Calculated properties

We ran HSE on Hf4MoSe8Te2 in P3m1, no. 156 and found that its density of states within about 0.4 eV of the Fermi energy is 0.205 states/eV per atom.

When Rh2ZnPdBi8 in I4/mmm, no. 139 is calculated with r²SCAN, the density of states within about 0.4 eV of the Fermi energy is 0.347 states/eV per atom.